Simulation summary

[HSE06] rock-salt strontium sulphide: computed widest gap near the Fermi level = 3.464 eV, computed gap between filled and empty levels = 3.464 eV; vs experimental value: band gap = 4.3 eV (face-centred cubic)
[r2SCAN] Ru₅Co₂ [R3̄m], (112̄0)-oriented surface, 5.3 Å film (remark: doubtful: it includes the strain energy of another functional's geometry): surface energy = 2.74 J/m2
[vdW-DF-cx] Y₉In₃O₂ [P3̄m1], neutral vacancy on the oxygen sublattice, 28-atom cell, from the pure elements (remark: doubtful: it includes the strain energy of another functional's geometry): defect formation energy = 6.90 eV
[r2SCAN] AgAu₄In [C2]: mean distance from Ag to its 12 nearest neighbours = 2.951 Å, mean distance from Au to its 12 nearest neighbours = 2.949 Å
[PBEsol] RbKSn₂Bi₂ [P3m1], neutral vacancy on the bismuth sublattice (site 1 of 2), 24-atom cell, from the pure elements (remark: doubtful): defect formation energy = 1.60 eV
[HSE06] fluorite-type nickel disilicide, rhodium on the silicon site, 1 in 32 (remark: doubtful: it includes the strain energy of another functional's geometry): substitution energy = -2.12 eV
[r2SCAN+SOC] La₃Cu₂Al₃ [P2₁/m], lead on the aluminum site (9-fold site), 1 in 12 (remark: doubtful: it includes the strain energy of another functional's geometry): substitution energy = -0.68 eV
[LDA] cobalt aluminide [P2₁3], (001)-oriented surface, 6.8 Å film: work function = 4.72 eV
[PBEsol] ScZrZn₃ [Cmcm]: lowest optical phonon at the zone centre (negative if imaginary) = 57.08 cm⁻¹
[rev-vdW-DF2] HfCu₂Al [P6₃/mmc], (101̄0)-oriented surface, 7.2 Å film: density of states within about 0.2 eV of the Fermi level = 0.534 states/eV per atom
[HSE06] HgZn2Se2Te [P3m1], (11-20) surface, 6.3 Å film: computed smallest direct gap = 2.128 eV
[r2SCAN] Ca₂Au₄AgAl₃ [P4̄m2]: density of states within about 0.4 eV of the Fermi level = 0.396 states/eV per atom